First-principles data

compound	symmetry	system	theory	maximum distance from Ca to its first-shell neighbors [angstrom]	relative change in the (001) interplanar spacing [%]
Ca2Si3O8	C2/m	(001) in-plane biaxial strain of +0.5%	DFT-HSE06	2.477	-0.425